{"formula": "Al4FeMn3", "sg": "P4/mmm, No. 123", "xc": "PBEsol", "ΔHf [eV atom⁻¹]": -0.3}
{"formula": "TiWSr2O6", "sg": "C2/m, No. 12", "case": "uniaxial strain ε = -0.8% along [100]", "xc": "PBEsol", "longest O bond length in the first coordination shell [Å]": 1.971, "average strain perpendicular to the loading direction [%]": 0.242}
{"formula": "In4Al3As4Bi3", "sg": "R3m, No. 160", "xc": "r²SCAN", "density of states within about 0.4 eV of the Fermi energy [states/eV per atom]": 0.081}
{"formula": "In2Cu2Ni2TiHf", "sg": "I-4, No. 82", "xc": "BLYP", "density of states within about 0.4 eV of the Fermi energy [states/eV per atom]": 0.610}